{"compound": "a regular Si-Si bond with added S near the interface of SiO2 on Si0.75Ge0.25(001) strained to Si", "system": "1.6 Å into the Si0.75Ge0.25 from interface 1", "method": "hybrid DFT (HSE06)", "remark": "one site in one model", "net spin moment (charge state 0) [μB]": 0.00, "length of the S atom's shortest bond, to Si (charge state 0) [Å]": 2.119, "intrinsic atomic orbital (IAO) charge of the S atom (charge state 0) [e]": -0.44}
{"compound": "an N vacancy with added 2 H near the interface of Al2O3 on GaN(0001)", "system": "6.2 Å into the GaN from interface 2, the N face, (000-1), of GaN against Al2O3", "method": "hybrid DFT (HSE06)", "remark": "one site in one model", "net spin moment (charge state 0) [μB]": 1, "largest Hirshfeld spin of one atom, on Ga (charge state 0) [μB]": 0.17}
{"compound": "Ge vacancy near the interface of pseudomorphic Si on Si0.75Ge0.25(001)", "system": "depth 2.1 Å in Si₀.₇₅Ge₀.₂₅ from interface 1, 4 Si nearest neighbours", "method": "hybrid DFT (HSE06)", "remark": "one site in one model", "net spin moment (charge state -1) [μB]": 1, "shortest distance across the vacancy, Si-Si (charge state -1) [Å]": 2.77, "largest Hirshfeld spin of one atom, on Si (charge state -1) [μB]": 0.28}
{"compound": "an O vacancy with added S near the interface of HfO2/SiO2 on Si0.75Ge0.25(001) strained to Si", "system": "0.1 Å into the amorphous SiO2 from interface 1, the upper (001) face of Si0.75Ge0.25 against SiO2", "method": "hybrid DFT (HSE06)", "remark": "one site in one model; the defect moves or rebonds away from this site", "net spin moment (charge state +2) [μB]": 0.00, "length of the S atom's shortest bond, to Si (charge state +2) [Å]": 2.051, "intrinsic atomic orbital (IAO) charge of the S atom (charge state +2) [e]": -0.37}
{"compound": "O substituting for C close to the interface of SiO₂ with the polar 4H-SiC surfaces", "system": "3.6 Å from interface 2 toward the 4H-SiC bulk, C face (000-1) of 4H-SiC in contact with SiO₂, Si-coordinated site, CN = 4", "method": "hybrid DFT (HSE06)", "remark": "one site in one model", "net spin moment (charge state -1) [μB]": 1, "length of the O atom's shortest bond, to Si (charge state -1) [Å]": 1.826, "intrinsic atomic orbital (IAO) charge of the O atom (charge state -1) [e]": -0.82, "largest Hirshfeld spin of one atom, on Si (charge state -1) [μB]": 0.09}
{"compound": "V_O with 2 N substituting for 2 adjacent O, near the amorphous SiO₂/amorphous InGaZnO₄ interface", "system": "3.3 Å from interface 1 on the amorphous InGaZnO₄ side", "method": "hybrid DFT (HSE06)", "remark": "one site in one model", "net spin moment (charge state +3) [μB]": 1, "largest Hirshfeld spin of one atom, on N (charge state +3) [μB]": 0.56}
{"compound": "Ge on Ga's site with added H near the interface of Si3N4 on the polar faces of GaN", "system": "depth 3.2 Å in the GaN, Ga-polar (0001) face against Si₃N₄, interface 1", "method": "hybrid DFT (HSE06)", "remark": "one site in one model; the passivant doesn't stay bonded at the defect; its depth differs with its charge", "net spin moment (charge state +1) [μB]": 1, "largest Hirshfeld spin of one atom, on Ga (charge state +1) [μB]": 0.38}
{"compound": "interstitial H near the Al₂SiO₅/GaN(0001) interface", "system": "N-face (000-1) GaN against a-Al₂SiO₅, interface 2, 2.8 Å into the amorphous side, neighbours 1 O (charge +1) or 1 Al (charge -1)", "method": "hybrid DFT (HSE06)", "remark": "one site in one model; its depth differs with its charge", "net spin moment (charge state +1) [μB]": 0.00, "length of the H atom's shortest bond, to O (charge state +1) [Å]": 0.987, "intrinsic atomic orbital (IAO) charge of the H atom (charge state +1) [e]": 0.37}